formula, symmetry, case, theory, remark, result, experimental value
W2Si, No. 140, -, DFT-PBEsol, -, "average DOS within approximately ±0.2 eV of the Fermi level 0.591 states/eV per atom; orientationally averaged unscreened plasma frequency 5.487 eV; free-carrier plasma energy in the ab plane 4.728 eV; unscreened plasma frequency along c 6.754 eV; bulk resistivity × MFP, directional mean 9.497 10⁻¹⁶ Ω m²; product of resistivity and electron mean free path in the ab plane 12.70 10⁻¹⁶ Ω m²", -
KAgB2O4, No. 8, -, DFT-r2SCAN, -, total (electronic + ionic) dielectric constant 5.8, -
MgZn3S2Te2, No. 160, -, DFT-PBEsol, -, hole eff. mass (directional harmonic avg.) 0.302 m0; Hill shear modulus 20.30 GPa; Young's modulus E in the Hill approximation 54.11 GPa; C11 86.77 GPa; C12 35.73 GPa, -
Sc2Ge2Te7, C2/m, -, DFT-PBEsol, without LO-TO splitting, highest Γ-point phonon frequency 232 1/cm, -
Sc3GaAl2N6, P3m1, -, DFT-r2SCAN, doubtful, hole eff. mass (directional harmonic avg.) 0.868 m0, -
TiMoSe4, No. 187, -, rVV10, -, lowest q = 0 optical phonon frequency ν_opt (minus sign if imaginary) 21.37 1/cm, -
TiRh2, No. 65, -, PET-OMat-S (machine-learned potential), -, lowest q = 0 optical phonon frequency ν_opt (minus sign if imaginary) 95.58 1/cm, -
BaGaAlSe4, No. 125, biaxially strained by +0.75% in the (001) plane, rVV10, -, "calculated direct gap Eg,dir 1.934 eV", -
BaPdLi2, No. 166, lattice parameters set to BaPdAg2 values, DFT-HSE06, -, average DOS within approximately ±0.2 eV of the Fermi level 0.500 states/eV per atom; ⟨vF⟩ 4.344 10⁵ m/s, -
CdMn2ZrO6, No. 146, -, DFT-HSE06, -, maximum atom-resolved spin moment 4.321 Bohr magnetons, -
HfSn3S6Te2, No. 156, -, rVV10, without LO-TO splitting, highest Γ-point phonon frequency 313 1/cm, -
CrB-type YGe, Cmcm, -3.6% uniaxial strain along [100], PET-OMat-S (machine-learned potential), -, lowest q = 0 optical phonon frequency ν_opt (minus sign if imaginary) 94.00 1/cm, -
Cd5Hg2S6Se, No. 44, uniaxial strain ∥ [100]: -1%, Stillinger-Weber (force field), -, lowest q = 0 optical phonon frequency ν_opt (minus sign if imaginary) 39.92 1/cm, -
Ba2Sr2O3, Cmm2, -, DFT-PBEsol, -, Hill shear modulus 11.81 GPa; Young's modulus E in the Hill approximation 32.19 GPa; highest zone-center phonon frequency of the computed cell 348.2 1/cm; Ba4O3–Sr4O3 mixing energy (P-43m endmembers as reference) 7.901 meV/atom; Voigt-Reuss-Hill Poisson ratio ν_VRH 0.362; longitudinal sound speed in the polycrystalline material 3.608 km s⁻¹, -
IrPb, No. 194, -, WC, -, average DOS within approximately ±0.4 eV of the Fermi level 0.602 states/eV per atom, -
Mo2P3, No. 187, -, OFR2, -, average DOS within approximately ±0.2 eV of the Fermi level 0.220 states/eV per atom, -
Nb2VB4, No. 71, -, DFT (LDA), doubtful: it includes the strain energy of another functional's geometry, heat of formation -0.77 eV atom⁻¹, -
Ca2AgCd, No. 225, -, OFR2, -, mean atomic volume 25.5 Å3/atom, -
C5Si3, No. 38, -, DFT-r2SCAN, -, heat of formation 0.75 eV atom⁻¹, -
D019 MoIr3, -, -, OFR2, -, calculated electronic band gap 0.00 eV, -
CsIBr2, No. 194, -, rev-vdW-DF2, -, effective mass of electrons 0.98 m0, -
NbRh3Al2, P4/mmm, on the lattice of NbRh3Ga2, DFT-HSE06, -, lowest q = 0 optical phonon frequency ν_opt (minus sign if imaginary) 107.4 1/cm, -
Zn5S4Te, No. 119, -, DFT (LDA), -, heat of formation -0.76 eV atom⁻¹, -
PbZn2Te3, No. 44, lattice parameters set to HgZn2Te3 values, optB88-vdW, -, calculated electronic band gap 0.77 eV, -
chalcopyrite CdSiP2, -, biaxially strained by -1% in the (001) plane, DFT-r2SCAN, -, unit cell dimension a 5.636 Å; lattice constant c 10.60 Å; ρ 3.994 g/cm^3; average nearest-neighbour interatomic distance 2.326 Å; minimum distance from Cd to its nearest neighbors 2.555 Å; d_max from Cd to its first coordination shell 2.555 Å, "unstrained CdSiP2 (chalcopyrite, I-42d): a = 5.678, c = 10.431 Å (298 K), density = 4 g/cm³"
Na2Pb2S3, No. 12, -, DFT-r2SCAN, -, heat of formation -0.92 eV atom⁻¹, -
Sn3Si5, No. 215, -, vdW-DF-cx, -, lowest q = 0 optical phonon frequency ν_opt (minus sign if imaginary) 61.28 1/cm, -
Al3PAsSb, No. 8, [010]–[001] shear strain: +2.25%, DFT-r2SCAN, -, strain energy Es 1.700 meV/atom; shear component of the stress tensor 1.004 GPa, -
α-TiAu, -, -, rev-vdW-DF2, without LO-TO splitting, highest Γ-point phonon frequency 287 1/cm, -
Ba6HfO8, No. 225, external pressure of 4 GPa, DFT-PBEsol, without LO-TO splitting, highest Γ-point phonon frequency 564 1/cm, -
Sb4Se3, R-3m, at 2 GPa, optPBE-vdW, -, mean atomic volume 28.2 Å3/atom, -
TiS3, No. 11, -, HSE06+D3(BJ), -, heat of formation -1.28 eV atom⁻¹, -